First-principles data

the reaction CO2* → CO* + O* on Mo(110) precovered with 10.7 CO per nm², 1.12 nm² cell | RPBE//rev-vdW-DF2 (remark: any barrier to entering the layer is left out; the saddle is mainly another motion than the bond's breaking) | energy of the transition state relative to the gas-phase reactant 1.87 eV
acac ligand detachment from Rh(acac)3* to give Rh(acac)2* + acac* on Rh(111) with Si preadsorbed at 10.2 × 10¹⁴ atoms/cm², 1.57 nm² cell, acac: acetylacetonate | RPBE//rev-vdW-DF2 (remark: the saddle is mainly another motion than the bond's breaking) | energy of the transition state relative to the gas-phase reactant 0.68 eV
reaction Ru(EtCp)(dmpd)* → Ru(cyclo[C(CHCH3)CHCHCHCH])(dmpd)* + H* on Ru(0001) precovered with 0.6 (EtCp) per nm², 1.59 nm² cell, dmpd: 2,4-dimethylpentadienyl | RPBE//rev-vdW-DF2 (remark: any barrier to entering the layer is left out) | energy of the transition state relative to the gas-phase reactant 1.54 eV
the reaction Al(C2H5)2(acac)* → Al(C2H5)2* + acac* on Al/Rh-terminated RhAl(110), acac: acetylacetonate | RPBE//rev-vdW-DF2 (remark: only an estimate, as no saddle converged) | energy of the transition state relative to the gas-phase reactant 1.90 eV
the reaction CoCp2* → Co(cyclo[CCHCHCHCH])(Cp)* + H* on Al/Co-terminated CoAl(110) | optB88-vdW//rev-vdW-DF2 (remark: the same calculation in rev-vdW-DF2 missed its lab check) | energy of the transition state relative to the gas-phase reactant -1.12 eV
SiHF$_{3}$* → SiF$_{3}$* + H* on Ru/Si-terminated RuSi(110) with the CsCl structure | r2SCAN+rVV10//rev-vdW-DF2 (remark: the same calculation in rev-vdW-DF2 missed its lab check; the path may rise further; it probably has a faster way to split; only an estimate, as no saddle converged) | energy of the transition state relative to the gas-phase reactant -0.21 eV
reaction Ir(MeCp)(chd)* → Ir(cyclo[C(CH2)CHCHCHCH])(chd)* + H* on Ir(111) precovered with 3.7 NH per nm², 1.61 nm² cell, chd: 1,3-cyclohexadiene | r2SCAN+rVV10//rev-vdW-DF2 (remark: the same calculation in rev-vdW-DF2 missed its lab check on clean surfaces' barriers; the search may have missed a lower arrangement of the layer; any barrier to entering the layer is left out) | energy of the transition state relative to the gas-phase reactant -0.14 eV
formation of surface-bound Al(CH$_{3}$)$_{2}$ and acac fragments from Al(acac)(CH$_{3}$)$_{2}$ adsorbed on the Al/Ir-terminated (110) facet of IrAl, acac: acetylacetonate | RPBE//rev-vdW-DF2 (remark: the saddle has no imaginary mode on a rigid slab; the barrier may be far too high, as the path may not begin at the reactant's lowest pose; DFT didn't follow the whole path) | energy of the transition state relative to the gas-phase reactant 1.71 eV
reaction Ni(iPr-amd)2* → Ni(CH3CH(CH3)NC(CH2)NCH(CH3)CH3)(iPr-amd)* + H* on Ni/Si-terminated NiSi(111) precovered with 2.6 Si per nm², 1.54 nm² cell, iPr-amd: N,N'-diisopropylacetamidinate | RPBE//rev-vdW-DF2 | energy of the transition state relative to the gas-phase reactant 2.21 eV
reaction MoH2Cp2* → MoH2(cyclo[CCHCHCHCH])(Cp)* + H* on Si-terminated tetragonal MoSi2(112) precovered with 15.7 Si per nm², 1.65 nm² cell | optB88-vdW//rev-vdW-DF2 (remark: the same calculation in rev-vdW-DF2 missed its lab check on clean surfaces' barriers; the barrier may be far too high, as the path may not begin at the reactant's lowest pose; the surface itself rearranges; the layer rearranges into a lower form than its reference; the search may have missed a lower arrangement of the layer; the layer is metastable) | energy of the transition state relative to the gas-phase reactant 0.18 eV
reaction Al(CH3CH(CH2)CH3)2(CH3)* → Al(CH3CH(CH2)CH3)(CH3)* + CH3CH(CH2)CH3* on Al-terminated Al3Ti(110) | RPBE//rev-vdW-DF2 | energy of the transition state relative to the gas-phase reactant 0.71 eV
reaction Cu(hfac)(vtms)* → Cu(vtms)* + hfac* on Cu(111), hfac: hexafluoroacetylacetonate, vtms: vinyltrimethylsilane, SiC5H12 | RPBE//rev-vdW-DF2 (remark: the top lies below the separated reactants or products) | energy of the transition state relative to the gas-phase reactant 0.83 eV
the reaction SiH3OC(CH3)(CHC(CH3)(O))* → acac* + SiH3* on Co(0001), acac: acetylacetonate | optB88-vdW//rev-vdW-DF2 (remark: the same calculation in rev-vdW-DF2 missed its lab check; the path may rise further; it probably has a faster way to split; only an estimate, as no saddle converged; further bonds break past the saddle) | energy of the transition state relative to the gas-phase reactant -0.92 eV
reaction Ni(acac)2* → Ni(CH3C(O)CC(CH3)O)(acac)* + H* on Al/Ni-terminated NiAl(110) precovered with 21.9 Ni per nm², 1.64 nm² cell, acac: acetylacetonate | rev-vdW-DF2 (remark: this method missed its lab check on clean surfaces' barriers; the surface itself rearranges; the program warned about an electronic state) | energy of the transition state relative to the gas-phase reactant -1.83 eV
dissociation of adsorbed HCN into CH* and N* on Al-terminated θ-CuAl$_{2}$(001) | rev-vdW-DF2 (remark: this method missed its lab check) | energy of the transition state relative to the gas-phase reactant -0.73 eV
Cl-transfer step from adsorbed Al(CH$_{3}$)$_{2}$Cl to the Ni(111) surface, Al(CH$_{3}$)$_{2}$Cl* → Al(CH$_{3}$)$_{2}$* + Cl* | r2SCAN+rVV10//rev-vdW-DF2 (remark: the same calculation in rev-vdW-DF2 missed its lab check; the path may not begin at the reactant's pose; it probably has a faster way to split) | energy of the transition state relative to the gas-phase reactant -1.85 eV
SiClI$_{3}$(ads) → SiI$_{3}$(ads) + Cl(ads) on Si-terminated NbSi$_{2}$(10$\bar{1}$2) | RPBE//rev-vdW-DF2 (remark: the path may rise further; only an estimate, as no saddle converged) | energy of the transition state relative to the gas-phase reactant 0.48 eV
the reaction CH3CHCH2* → CH2CHCH2* + H* on Co/Si-terminated CoSi(100) precovered with 15.4 Si per nm², 1.17 nm² cell | r2SCAN+rVV10//rev-vdW-DF2 (remark: the same calculation in rev-vdW-DF2 missed its lab check on clean surfaces' barriers; the barrier may be too high, as the path starts above the reactants' lowest state; the surface itself rearranges; the layer rearranges into a higher form than its reference, and a lower one may exist; the slab's lower magnetic state isn't used) | energy of the transition state relative to the gas-phase reactant -0.05 eV | energy of the transition state less that on the clean surface, both relative to the gas 0.88 eV
the reaction Al(Me-amd)(CH3)2* → Al(CH3)2* + Me-amd* on Al/Sc-terminated Al3Sc(111), Me-amd: N,N'-dimethylacetamidinate | RPBE//rev-vdW-DF2 | energy of the transition state relative to the gas-phase reactant 0.95 eV
reaction CO* → C* + O* on Si-terminated CoSi2(111) precovered with 16.1 Si per nm², 1.12 nm² cell | RPBE//rev-vdW-DF2 | energy of the transition state relative to the gas-phase reactant 2.00 eV | energy of the transition state less that on the clean surface, both relative to the gas 0.62 eV